According to r2SCAN+rVV10, an unsupported 8-cation-layer ZrO2 (100) slab cleaved from the tetragonal P42/nmc phase (orientation given for a 3.6 × 3.6 × 5.2 Å bulk cell, 1 × 2 nitrogen atoms replacing 1 × 3 oxygen atoms per 37 Å² cell on each face) (remark: not checked against measurements; it may have no barrier to the lower form; only metastable) has an energy above the lowest structure found for this film of 21 meV per cation.